We ran r2SCAN on Ca5Ta4O15 (space group P-3c1) and found that its average electron effective mass is 2.50 m0.